Crystal & Symmetry & System & Theory & Remark & Result \\
\hline
rhombohedral Ba$_2$ScBiO$_6$ & R$\bar{3}$ & Cl$_{O}$ defect, 1-in-18 replacement & HSE06 & doubtful: it includes the strain energy of another functional's geometry & substitution energy 2.01 eV \\
monoclinic Sc$_2$CuAgO$_4$ & C2/m & - & LDA & - & direction-averaged hole mass m$_h$ (harmonic mean) 1.440 m₀ \\
hexagonal Hf$_4$SiN$_3$ & P6$_3$/mmc & neutral C$_{i}$ defect, supercell of 48 atoms & LDA & - & mean density of states in a window of roughly ±0.4 eV centred on E$_F$ 0.304 states/eV per atom \\
trigonal InGeGaTe$_3$ & P3m1 & Si$_{Ga}$ defect, 1-in-4 replacement & r2SCAN-L & doubtful: it includes the strain energy of another functional's geometry & substitution energy 0.96 eV \\
tetragonal Ti$_2$IrRhNi$_2$Al$_2$ & P$\bar{4}$m2 & Nb$_{Ti}$ defect, 1-in-8 replacement & PBEsol & - & substitution energy 1.12 eV \\
hexagonal LiBC & P6$_3$/mmc & (11$\bar{2}$0) slab, film thickness 5.5 Å & PBEsol & - & electron affinity 3.39 eV \\
Sr8PtBi5 & I-4 & neutral Bi vacancy (site 2 of 2), 28-atom cell & r2SCAN & - & average outward relaxation of the first-neighbor shell around the defect 0.125 angstrom; max. displacement of host atoms 0.340 angstrom \\
orthorhombic TaW$_3$Mo$_4$ & Pmmm & - & r2SCAN & - & mean density of states in a window of roughly ±0.4 eV centred on E$_F$ 0.440 states/eV per atom \\
monoclinic GeSSe & P2$_1$/c & ultrathin sheet, number of layers: 1 & rev-vdW-DF2 & - & electron affinity 4.13 eV \\
monoclinic La$_3$SnO$_3$ & C2/m & In$_{Sn}$ defect, 1-in-4 replacement & r2SCAN & doubtful: the average over energy may be far from the value at the Fermi level itself, and can even change the other way & mean density of states in a window of roughly ±0.4 eV centred on E$_F$ 0.191 states/eV per atom \\
NiTeO & P4/nmm & Pd substituting for Ni, 1 in 8 & PBEsol & - & mean density of states in a window of roughly ±0.4 eV centred on E$_F$ 0.728 states/eV per atom \\
rhombohedral Zr$_2$V$_3$Ir & R$\bar{3}$m & Mo$_{V}$ defect, 1-in-12 replacement & HSE06 & - & substitution energy 0.30 eV \\
tetragonal RhPd$_4$Zn$_5$ & P4/mmm & (101) slab, film thickness 5.9 Å & PBEsol & - & computed E$_{gap}$ 0.00 eV \\
AgGaO2 & Pna21 & (100) surface, 13.6 Å film & r2SCAN+rVV10 & - & E$_{vac}$ − E$_{VBM}$ 5.69 eV \\
tetragonal Ba$_4$PBiO & I4mm & - & r2SCAN+rVV10 & - & direction-averaged hole mass m$_h$ (harmonic mean) 0.313 m₀ \\
Gd2Ge2O7 & C2/m & (110) surface, 11.1 Å film & SevenNet-0 (machine-learned potential) & - & surface energy per unit area 0.83 J m-2 \\
monoclinic Ta$_2$WGe$_3$Si$_3$ & C2 & (001) slab, film thickness 19.8 Å & HSE06 & - & computed E$_{gap}$ 0.00 eV \\
Fe₃HoB₂ & P6/mmm, #191 & - & PBEsol & - & mean density of states in a window of roughly ±0.4 eV centred on E$_F$ 1.468 states/eV per atom; degree of spin polarisation around E$_F$ -65.24 %; largest on-site spin moment 3.665 μ_B \\
tetragonal HoRh$_2$B$_2$C & I4/mmm & (100) slab, film thickness 3.7 Å & PBEsol & not the ground state & surface energy per unit area 2.00 J m-2 \\
2H-MoS$_2$ & - & Na$_{Mo}$ defect, 1-in-18 replacement & PET-OMat-S+D3(BJ) (machine-learned potential) & - & substitution energy 4.85 eV \\
tetragonal PdFeOTe & P4/nmm & - & PBEsol & - & mean density of states in a window of roughly ±0.2 eV centred on E$_F$ 0.726 states/eV per atom; degree of spin polarisation around E$_F$ -35.17 %; largest on-site spin moment 2.766 μ_B \\
tetragonal TaNbSn & I4mm & (100) slab, film thickness 8.8 Å & r2SCAN & - & computed E$_{gap}$ 0.00 eV \\
β-ZrSi & Cmcm & - & LDA & - & mean density of states in a window of roughly ±0.4 eV centred on E$_F$ 0.345 states/eV per atom \\
tetragonal CaZn$_{11}$ & I4$_1$/amd & Al$_{Zn}$ defect (site 3 of 3), 1-in-22 replacement & r2SCAN+D3(BJ) & - & mean density of states in a window of roughly ±0.4 eV centred on E$_F$ 0.193 states/eV per atom \\